Calculated properties

| compound | space group | case | functional | remark | result |
|---|---|---|---|---|---|
| CuSi2P3 | Cc, #9 | vanadium on the copper site | DFT-HSE06 | - | transition level above valence band (+1/0) 0.78 eV; transition level below conduction band (+1/0) 0.20 eV |
| Sr2P2S6 | P21/c, #14 | bromine on the sulfur site (Br_S), site 4e at 0.36 0.5 0.26 | DD-RSH-CAM | further charges may be stable | transition level above valence band (+1/-1) 2.63 eV; transition level below conduction band (+1/-1) 2.47 eV |
| ordered Mg0.5Hg0.5S | P3m1, #156 | mercury-on-magnesium antisite (Hg_Mg) | DD-RSH-CAM | - | transition level above valence band (+4/0) 0.40 eV; transition level below conduction band (+4/0) 1.91 eV |
| Mg2GaSbN4 | Pmn21, #31 | carbon on the nitrogen site (C_N), site 4b at 0.25 0.18 0.61 | DFT-HSE06 | - | transition level above valence band (0/-1) 1.73 eV; transition level below conduction band (0/-1) 0.91 eV |
| Na6CdCl8 | Fm-3m, #225 | sulfur on the chlorine site (S_Cl), site 24e at 0.24 0 0 | r²SCAN with HSE06 band edges | - | transition level above valence band (0/-1) 2.54 eV; transition level below conduction band (0/-1) 3.06 eV |
| CuAlGeS4 | I-4, #82 | copper-on-aluminum antisite (Cu_Al) | DFT-HSE06 | further charges may be stable | transition level above valence band (0/-1) 0.71 eV; transition level below conduction band (0/-1) 2.26 eV; transition level above valence band (-1/-2) 1.61 eV; transition level below conduction band (-1/-2) 1.36 eV |
| Zn2SnSiAs4 | I-4 | Zn vacancy, site 2a at 0 0 0 | DD-RSH-CAM | further charges may be stable | transition level above valence band (+2/-2) 0.30 eV; transition level below conduction band (+2/-2) 1.20 eV |
| NaSi | C2/c, #15 | silicon-site vacancy (V_Si), site 8f at 0.06 0.2 0.69 | DD-RSH-CAM | - | transition level above valence band (-1/-2) 1.81 eV; transition level below conduction band (-1/-2) 0.03 eV |
| alpha-quartz SiO2 | P3221, #154 | carbon on the silicon site paired with a silicon-site vacancy (C_Si–V_Si) | DFT-r2SCAN | C_Si–v_Si(-2) has rearranged away from the named sites; the host may rearrange around C_Si–v_Si(-2); C_Si–v_Si(-2) may not be converged; C_Si–v_Si(-3) may not be converged; C_Si–v_Si can rearrange into a lower defect | transition level above valence band (-2/-3) 4.41 eV |
| La4Si2O7Se3 | I41/amd, #141 | zirconium on the lanthanum site (Zr_La), site 16h at 0 0.01 0.33 | DFT-HSE06 | - | transition level above valence band (+2/+1) 0.04 eV; transition level below conduction band (+2/+1) 3.29 eV; transition level above valence band (+1/0) 2.21 eV; transition level below conduction band (+1/0) 1.12 eV; transition level above valence band (0/-1) 2.66 eV; transition level below conduction band (0/-1) 0.67 eV |
| orthorhombic Ca2Ge | - | gallium on the germanium site (Ga_Ge) | r²SCAN with HSE06 band edges | - | transition level above valence band (0/-1) 0.24 eV; transition level below conduction band (0/-1) 0.50 eV |
| Ba3Sb2S7 | C2/c, #15 | chlorine on the sulfur site (Cl_S), site 8f at 0.25 0.1 0.63 | r²SCAN+rVV10 with HSE06 band edges | further charges may be stable | transition level above valence band (+1/-1) 1.11 eV; transition level below conduction band (+1/-1) 1.68 eV |